Simulation summary

Q: What does DFT (r2SCAN) give for Ni$_3$SiP (space group Pmc2$_1$, no. 26)?
A: The reflectivity for light of wavelength 450 nm is 51 %, the reflectivity for light of wavelength 550 nm is 56 %, the reflectivity for light of wavelength 633 nm is 57 % and the reflectivity for light of wavelength 650 nm is 57 %.

Q: What does DFT (r2SCAN) give for PtSO$_4$ (space group P4$_2$/m, no. 84)?
A: The E(VB) − E(VB−1) is 0.00 eV.

Task: estimate the DFT (r2SCAN) result for Ag$_2$GeF$_6$ (space group P2$_1$/c, no. 14).
Answer: electron effective mass at 8° from the a axis 0.52 m_0, m$_e$*[010] 0.54 m_0 and electron effective mass m$_e$* at 8° from the (001) normal 0.55 m_0

Q: What does r2SCAN+U give for Mn2AsPO7 (space group Cm)?
A: The number of electrons in occupied 3d states per Mn atom is 5.2, the Mn 3d-band center vs. VBM (occupied states) is -2.06 eV, the number of electrons in occupied 4s states per As atom is 0.5, the As 4s-band center vs. VBM (occupied states) is -10.19 eV, the number of electrons in occupied 4p states per As atom is 1.2 and the As 4p-band center vs. VBM (occupied states) is -6.46 eV.